Calculated properties

Cs2RbInF6 (Fm-3m) | SOGGA | formation enthalpy -2.71 eV atom⁻¹